When one impact of a neutral 50 eV Ar atom on Cl-passivated 2×1 Si(100) surface with each dimer atom capped by a single Cl (incident at 30° from the normal, on a line that passes 1.19 Å from Cl 1.9 Å above the top and 1.03 Å from Si 1.2 Å below the top, slab at 0 K, depths below the host's highest atom, negative above it) is calculated with r²SCAN molecular dynamics (remark: one trajectory, not a mean), the projectile nearest-neighbour distance after 23.1 fs is 1.80 angstrom, the projectile nearest-neighbour distance after 28.3 fs is 2.32 angstrom, the projectile nearest-neighbour distance after 60.5 fs is 2.07 angstrom, the projectile nearest-neighbour distance after 132.5 fs is 2.60 angstrom, the projectile nearest-neighbour distance after 211.2 fs is 3.04 angstrom and the projectile nearest-neighbour distance after 298 fs is 4.18 angstrom.
When one impact of a neutral 35 eV Ar atom on rearranged configuration of F- and NH-bearing amorphous Si3N4 (polar angle 0°, aim 0.1 Å from highest Si, trajectory clearing F at 0.6 Å above the top by 0.69 Å and Si at 0.8 Å below the top by 0.10 Å, T_slab = 0 K, depth origin at the host's highest atom, positive downward) is calculated with r²SCAN molecular dynamics (remark: one trajectory, not a mean; a learned potential made the glass), the projectile nearest-neighbour distance after 33.1 fs is 1.98 angstrom, the projectile nearest-neighbour distance after 48.8 fs is 2.13 angstrom, the projectile nearest-neighbour distance after 84.1 fs is 2.56 angstrom, the projectile nearest-neighbour distance after 99.6 fs is 2.51 angstrom, the projectile nearest-neighbour distance after 115.3 fs is 2.75 angstrom and the projectile nearest-neighbour distance after 145.9 fs is 3.55 angstrom.